Formula	Symmetry	Method	Isotropic aggregate VS [km/s]	Elastic Debye temperature θD [K]
Cd3HgZn2Te3Se3	Cm	PET-OMat-S (machine-learned potential)	1.695	180.2
CdHgZn2TeSe3	Cm	PET-OMat-S (machine-learned potential)	1.763	192.8
BAl₂P₂Sb	P3m1, No. 156	PBEsol	3.907	477.8
ZrRhPtPd	Pmmm, No. 47	HSE06	2.811	373.8
Ca2ThTe3S	Amm2	PBEsol	1.940	199.1
Zr₂VAl₃	R3̄m, No. 166	PBEsol	4.095	522.4
Y₂Na₂S₂TeSe	Amm2, No. 38	MACE-MPA-0 (machine-learned potential)	2.706	303.9
ScPt₂Ni	P4/mmm, No. 123	HSE06	2.631	355.2